DFT results

Calculations on TiCl4 adsorbed on a full inhibitor layer of bis(dimethylamino)dimethylsilane (bound by SiMe2(NMe2)2 + H* → SiC4H12N* + C2H7N; 2.1 per nm²) on amorphous SiO2 with 4.1 OH per nm² (1.45 nm² cell) with r2SCAN+rVV10 (remark: one patch of a glass that a learned potential made; the slab has a lower form) yield a shortest distance from the molecule's Cl to the surface's H of 2.40 angstrom, a smallest separation between an Ti atom of the molecule and an N atom of an inhibitor of 2.53 angstrom, a shortest distance from the molecule's Ti to the surface's O of 2.18 angstrom, a precursor Ti height relative to the top of the undisturbed layer (highest heavy atom) of -0.5 angstrom and a net Bader charge of the adsorbed molecule of -0.14 e. With r2SCAN+rVV10, we obtain for MoCl5 adsorbed on a full inhibitor layer of hexafluoroacetylacetone (enol) (bound by Hhfac + NH2* → C5HO2F6* + NH3; 1.7 per nm²), less one molecule per cell, on a-Si3N4 with 4.3 NH2/nm² and 4.3 NH/nm² (1.16 nm² supercell) (remark: one patch of a glass that a learned potential made; the slab has a lower form) a shortest distance from the molecule's Cl to the surface's H of 2.37 angstrom, a shortest distance from the molecule's Mo to the surface's N of 2.27 angstrom, a precursor Mo height relative to the top of the undisturbed layer (highest heavy atom) of -1.2 angstrom and a net Bader charge of the adsorbed molecule of -0.18 e.